Sn2GeSi3N8 in Pm, neutral V_{N} defect (site 7 of 8), 28-atom cell, μi = μi(pure element) | DFT (PBE) | formation energy: 1.1 eV
Ge2SiC in P-4m2, neutral Ge-on-Si antisite, 32-atom cell, from the pure elements | r2SCAN+D3(BJ) (remark: doubtful: it includes the strain energy of another functional's geometry) | formation energy: 0.1 eV
Ta2W2Ge3Si5 in Pm, neutral Ge-on-Si antisite (site 4 of 5), 24-atom cell, from the pure elements | r2SCAN meta-GGA | formation energy: 0.5 eV
yttrium niobium silicide YNbSi4 in Amm2, neutral V_{Y} defect, 30-atom cell, μi = μi(pure element) | PET-MAD-S 1.6 (machine-learned potential) | formation energy: 3.8 eV
Hg6SSe2Te3 in P3m1, neutral Hg vacancy (site 6 of 6), 36-atom cell, from the pure elements | LAK (remark: doubtful: it includes the strain energy of another functional's geometry) | formation energy: 1.1 eV
scandium yttrium nitride Sc4YN5 in C2/m, neutral V_{Y} defect, 50-atom cell, μi = μi(pure element) | DFT (PBE) | formation energy: 8.2 eV
SnSiGe2 in Pm, neutral V_{Sn} defect (site 1 of 3), 24-atom cell, μi = μi(pure element) | PW91 (remark: doubtful: it includes the strain energy of another functional's geometry) | formation energy: 1.6 eV
fcc palladium, neutral O_{i} defect, 27-atom cell, μi = μi(pure element) | PW91 (remark: doubtful: it includes the strain energy of another functional's geometry) | formation energy: 2.0 eV
silicon carbide in P3m1, neutral V_{C} defect (site 1 of 5), supercell of 40 atoms, under silicon-rich conditions | DFT (PBEsol) | formation energy: 3.5 eV
strontium copper phosphide SrCuP in P63/mmc, neutral V_{Sr} defect, 24-atom cell, μi = μi(pure element) | DFT (PBE) (remark: doubtful: it includes the strain energy of another functional's geometry) | formation energy: 3.0 eV
Zr2Hf2C3N in R3m, neutral V_{C} defect (next to 6 Hf), 32-atom cell, μi = μi(pure element) | MACE-MPA-0 (machine-learned potential) | formation energy: 2.0 eV
indium gallium antimonide InGaSb2 in P-4m2, neutral V_{Sb} defect (next to 2 Ga and 2 In), 24-atom cell, μi = μi(pure element) | RPBE (remark: doubtful: it includes the strain energy of another functional's geometry) | formation energy: 1.8 eV
WMoGe2Si2 in P4mm, neutral Ge vacancy (next to 1 Mo, 5 Si and 4 W), 24-atom cell, from the pure elements | DFT (PBEsol) | formation energy: 2.4 eV
inverse spinel Mg2TiO4 in Imma, neutral O vacancy (next to 3 Mg and 1 Ti), 28-atom cell, from the pure elements | SevenNet-l3i5 (machine-learned potential) | formation energy: 6.0 eV
rutile ruthenium dioxide, neutral H_{i} defect, supercell of 24 atoms, under ruthenium-rich conditions | PET-OMat-S (machine-learned potential) | formation energy: 0.0 eV
iron chromium sulfide in Fd-3m, neutral S_{i} defect, 28-atom cell, μi = μi(pure element) | DFT (PBEsol) | formation energy: 1.3 eV
Sc2MnSe4 in Fd-3m, neutral Mn vacancy, 28-atom cell, from the pure elements | DFT (PBE) | formation energy: 1.8 eV
BiSb3Te6 in Cm, neutral Bi_{Te} defect (next to 2 Sb), 30-atom cell, μi = μi(pure element) | PBE+D3 (remark: doubtful: it includes the strain energy of another functional's geometry) | formation energy: 0.1 eV
K3ClI2 in C2/m, neutral I vacancy, under +2.4% of biaxial strain in the (11-20) plane (on the ordered crystal's own axes), 24-atom cell, from the pure elements | MACE-MPA-0 (machine-learned potential) (remark: doubtful) | formation energy: 3.1 eV
Ti4CN3 in Pm-3m, neutral V_{Ti} defect (next to 2 C and 4 N), 32-atom cell, μi = μi(pure element) | DFT-LDA | formation energy: 5.6 eV
lanthanum bismuth aluminum oxide LaBiAl2O6 in I-42m, neutral La_{Bi} defect, 40-atom cell, μi = μi(pure element) | MACE-MPA-0 (machine-learned potential) | formation energy: -6.4 eV
NbHfCN in R3m, neutral V_{Hf} defect, 28-atom cell, μi = μi(pure element) | PET-OMAD-S (machine-learned potential) | formation energy: 4.6 eV
Ga4Se3S in P3m1, neutral H_{i} defect, 32-atom cell, μi = μi(pure element) | PBE+D3 (remark: doubtful: it includes the strain energy of another functional's geometry) | formation energy: 1.5 eV
tantalum nitride Ta4N5 in I4/m, neutral V_{N} defect (5-fold site), supercell of 36 atoms, under tantalum-rich conditions | DFT-LDA (remark: doubtful: it includes the strain energy of another functional's geometry) | formation energy: 0.8 eV